Nickel substituting for copper (9-fold site) in dicopper antimonide (P4/nmm, #129) (1 out of 16) was studied in GGA-PBEsol, where its lattice constant a equals 3.925 Å, its lattice constant c equals 6.072 Å, its mean distance from the doped site to its 9 nearest neighbours equals 2.631 Å and its change in volume per atom equals -0.863 %.